At the RPBE at r²SCAN's lattice level, the N_O–N_O complex in monoclinic HZO (HfZrO4) in No. 7 (C1-symmetry defect of charge +4 at a 4-fold coordinated oxygen site, polar orthorhombic structure with alternating (001) layers of hafnium and zirconium) shows a bond length N-N (at the defect) of 1.134 Å. At the r²SCAN+rVV10 level, an N atom (bonded to N) of intact adsorbed N2 on bare (100) face of TiN (surface coverage 0.86 nm⁻²) shows a bond length N-N of 1.11 Å and a height above the adsorbate-free surface's top heavy atom of 3.2 Å. According to HSE06 at r²SCAN's lattice, the N_i–Fe_Ga complex in wurtzite gallium nitride (charge state -1, Cs symmetry) has a bond length N-N (at the defect) of 1.383 Å. At the r²SCAN+rVV10 level, an N atom (bonded to N, and to Ir of the surface) of intact adsorbed N2O on Ir(111), with a quarter layer of O in fcc hollows (2×2) (coverage 0.98 per nm²) (remark: at best metastable, as a reacted form is lower) shows a bond length N-N of 1.13 Å, a bond length N-Ir (to the surface) of 2.00 Å and a height above the adsorbate-free surface's top heavy atom of 0.8 Å. According to RPBE at r²SCAN's lattice, N on O's site next to N on O's site in monoclinic HfO2 in P21/c (charge +3, at a 3-fold site of O, C1 symmetry) has a bond length N-N (at the defect) of 1.189 Å.